formula; case; method; remark; Mo-C distance in the transition state (breaking bond) [Å]; magnitude of the transition state's imaginary frequency (rigid slab) [cm-1]; net Bader charge on the adsorbate in the transition state [e]; zero-point correction to the forward barrier [eV]
reaction MoHCp(CO)3* → MoHCp(CO)2* + CO* on Mo(110) precovered with 9.1 NH per nm²; surface cell area 1.75 nm²; rev-vdW-DF2; the layer has a lower arrangement that the search missed; 2.96; 151; -2.47; -0.01